Q: What does PBE give for the (100) surface of tetragonal O$_6$SnSr$_2$Zr [P4/mbm] (5.8 Å slab)?
A: The ionization potential is 5.44 eV.

Q: What does r2SCAN give for the (001) surface of scheelite-type INaO$_4$ (11.7 Å slab)?
A: The ionization potential is 8.68 eV.